Calculated properties

rVV10 gives trigonal Ti3Sn2S5Se5 (#156) (external pressure of 2 GPa) a calculated band-gap energy of 0.00 eV.
WC gives trigonal K3ClBr2 (#164) (external pressure of 1 GPa) a calculated band-gap energy of 4.56 eV.